reduced-density amorphous InGaZnO4 (ρ = 4.75 g cm⁻³), O atom (neighbours Ga at 1.86 Å (which has 4 O), Zn at 1.95 Å (4 O), In at 2.09 Å (3 O); 3.37 Å from the defect) at an O vacancy holding one H (charge 0; as H on metal; the missing O was bonded to 2 In and 1 Ga; nearest metals Ga at 1.6 Å, In at 2.3 Å, In at 3.2 Å, Ga at 3.3 Å and In at 3.6 Å) by LAK on r²SCAN geometries (remark: a learned potential made the glass; this form is never the stable one in HSE06) -> net s spin on the atom (in its PAW sphere) 0.012 electrons, net p spin on the atom (in its PAW sphere) 0.066 electrons